Calculated properties

compound & space group & method & result \\
\hline
monoclinic Sb$_{6}$C$_{5}$Se$_{5}$ & Cm & GGA-PBEsol & volumetric mass density 5.707 g/cm³; mean nearest-neighbor separation 2.162 Å; a-axis length 17.87 Å; lattice parameter b 3.598 Å; c lattice constant 11.21 Å; β (conventional cell) 107.0 deg \\
InBNAs & R3m & GGA-PBEsol & volumetric mass density 6.013 g/cm³; mean nearest-neighbor separation 1.834 Å; a-axis length 3.455 Å; c lattice constant 17.20 Å; ⟨d$_{NN}$⟩ (In site, 3-fold coordination) 2.167 Å \\
orthorhombic Ga$_{4}$NPAs$_{2}$ & Pmm2 & PBE+D3(BJ) & volumetric mass density 4.601 g/cm³; mean nearest-neighbor separation 2.136 Å; a-axis length 3.812 Å; lattice parameter b 6.640 Å; c lattice constant 6.754 Å; d$_{avg}$ (Ga site to first-shell neighbours) 2.154 Å \\
InGaN2 & P3m1 & GGA-PBE & volumetric mass density 6.376 g/cm³; mean nearest-neighbor separation 2.016 Å; a-axis length 3.393 Å; c lattice constant 5.553 Å; ⟨d$_{NN}$⟩ (N site, 4-fold coordination) 2.081 Å \\